{"formula": "Cs₂CeInCl₆ (cesium cerium indium chloride)", "sg": "Pmmn", "xc": "r2SCAN+U", "magnetisation [T]": 0.030}
{"formula": "TlTiHF₆", "sg": "P1", "xc": "r2SCAN shifted to the HSE06 gap", "refractive index at 589 nm (at 38° from c)": 1.62, "refractive index at 589 nm (at 29° from a)": 1.66, "refractive index at 589 nm (at 52° from c)": 1.70}
{"formula": "Pd8Ga2P", "sg": "C2/m", "xc": "r2SCAN", "permittivity at 633 nm (ε1)": -4.1, "permittivity at 633 nm (ε2)": 20}
{"formula": "Mo-Co-Ga compound Mo₂Co₃Ga", "sg": "P6₃/mmc", "xc": "r2SCAN", "electrons per atom (filled shells, Mo 4d)": 5.3, "band centre from the Fermi level (filled shells, Mo 4d) [eV]": -2.50, "electrons per atom (filled shells, Co 3d)": 7.7, "band centre from the Fermi level (filled shells, Co 3d) [eV]": -3.08, "electrons per atom (filled shells, Ga 4s)": 1.2, "band centre from the Fermi level (filled shells, Ga 4s) [eV]": -8.01}
{"formula": "Sn₂Se₂S", "sg": "Cmc2₁", "case": "Sn-119 Mossbauer data", "xc": "r2SCAN+rVV10", "mean isomer shift against CaSnO3 or SnO2 [mm/s]": 3.00}
{"formula": "CsRbSn2Sb2", "sg": "P3m1", "case": "121Sb Mössbauer spectrum", "xc": "r2SCAN+rVV10", "mean isomer shift against InSb [mm/s]": -0.29}
{"formula": "Au₄AlGe (gold aluminum germanide)", "sg": "C2/c", "xc": "r2SCAN", "electrons per atom (filled shells, Au 5d)": 9.7, "band centre from the Fermi level (filled shells, Au 5d) [eV]": -4.83, "electrons per atom (filled shells, Al 3p)": 2.4, "band centre from the Fermi level (filled shells, Al 3p) [eV]": -4.80, "electrons per atom (filled shells, Ge 4s)": 1.7, "band centre from the Fermi level (filled shells, Ge 4s) [eV]": -8.14}
{"formula": "SrAgMgF₆ (strontium silver magnesium fluoride)", "sg": "P4₂nm", "xc": "r2SCAN", "field gradient Vzz (Ag) [×10²¹ V/m²]": 27.1, "field gradient's asymmetry (Ag)": 0.13, "field gradient Vzz (Sr) [×10²¹ V/m²]": -6.61, "field gradient's asymmetry (Sr)": 0.96, "quadrupole coupling size (Sr) [MHz]": 48.7, "highest NQR line (Sr) [MHz]": 7.48}
{"formula": "Ba-Mg-Ag-Al compound BaMg₂Ag₄Al", "sg": "R3̄m", "xc": "r2SCAN", "states at the Fermi level [per eV per atom]": 0.53}
{"formula": "Ta-Ru-Ga compound TaRu₆Ga₅", "sg": "Cmmm", "xc": "r2SCAN", "shear modulus [GPa]": 110, "Young's modulus [GPa]": 286, "Poisson ratio": 0.30, "density [g/cm³]": 11.4, "hydrostatic bulk modulus [GPa]": 238, "universal anisotropy index": 0.06}
{"formula": "BaY₂Mo₄O₁₆ (barium yttrium molybdenum oxide)", "sg": "C2/c", "xc": "r2SCAN", "electrons per atom (filled shells, O 2p)": 4.8, "band centre from the valence band top (filled shells, O 2p) [eV]": -2.13}
{"formula": "La-Mg-In compound LaMg₄In₂", "sg": "P4₂/mnm", "xc": "r2SCAN", "volume [Å³ per atom]": 25.4}
{"formula": "YbBr2", "sg": "Pbcn", "xc": "r2SCAN+rVV10 shifted to the HSE06 gap", "refractive index at 589 nm (along a)": 1.89, "refractive index at 589 nm (along b)": 1.91, "refractive index at 589 nm (along c)": 1.93}
{"formula": "ScHf₄N₅ (scandium hafnium nitride)", "sg": "R3̄m", "xc": "r2SCAN", "electrons per atom (filled shells, Sc 3d)": 1.5, "band centre from the Fermi level (filled shells, Sc 3d) [eV]": -4.19, "electrons per atom (filled shells, Hf 5d)": 2.4, "band centre from the Fermi level (filled shells, Hf 5d) [eV]": -4.80, "electrons per atom (filled shells, N 2p)": 4.2, "band centre from the Fermi level (filled shells, N 2p) [eV]": -5.61}
{"formula": "Co-Ir compound Co₄Ir₃", "sg": "I4/mmm", "xc": "r2SCAN", "formation energy [eV per atom]": 0.06}
{"formula": "C₁₆H₁₃NO₃S₂", "sg": "P2₁", "xc": "r2SCAN+rVV10", "electrons per atom (filled shells, N 2p)": 3.8, "band centre from the valence band top (filled shells, N 2p) [eV]": -4.95, "electrons per atom (filled shells, S 3p)": 2.6, "band centre from the valence band top (filled shells, S 3p) [eV]": -4.85}
{"formula": "Y₂Te₃ (yttrium telluride)", "sg": "C2/c", "xc": "r2SCAN+rVV10", "volume [Å³ per atom]": 34.6}
{"formula": "C6H6NO5P", "sg": "Fdd2", "xc": "r2SCAN+rVV10", "electron density of states mass [m_e]": 11, "effective density of conduction states at 300 K [per cm³]": 8.6e+20, "distance to the next conduction band [eV]": 0.00, "hole mass [m_e]": 28, "hole density of states mass [m_e]": 21, "effective density of valence states at 300 K [per cm³]": 2.4e+21}
{"formula": "Ba₆Ga₂NF", "sg": "Fm3̄m", "xc": "r2SCAN+rVV10", "absorption of a small sphere in water (400 to 700 nm) [μm²/μm³]": 25, "absorption of a small sphere in water (700 to 1350 nm) [μm²/μm³]": 10}
{"formula": "CaBi2ZrO6", "sg": "R3", "xc": "r2SCAN", "mean Bader charge (Ca) [e]": 1.59, "mean Bader charge (Bi) [e]": 1.90, "mean Bader charge (Zr) [e]": 2.62, "mean Bader charge (O) [e]": -1.33}
{"formula": "La-Ir compound La₄Ir₃", "sg": "I4̄3d", "xc": "r2SCAN", "nearest neighbours (La–Ir) [Å]": 2.87}
{"formula": "La-Co-Ga compound La₃CoGa₁₀", "sg": "Pmmm", "xc": "r2SCAN", "states at the Fermi level per eV per atom of its element (La 5d)": 0.53, "states at the Fermi level per eV per atom of its element (La 4f)": 0.066, "states at the Fermi level per eV per atom of its element (Co 3d)": 0.72, "states at the Fermi level per eV per atom of its element (Ga 4s)": 0.016, "states at the Fermi level per eV per atom of its element (Ga 4p)": 0.19}
{"formula": "ScCu5Sn2", "sg": "P4/mmm", "xc": "r2SCAN", "calculated band gap with spin-orbit coupling [eV]": 0.00}
{"formula": "arsenopyrite-type RuSbS", "xc": "r2SCAN", "electron mass (at 25° from the normal to the ab plane) [m_e]": 1.1, "electron mass (at 25° from a) [m_e]": 2.2, "electron mass (along b) [m_e]": 3.4}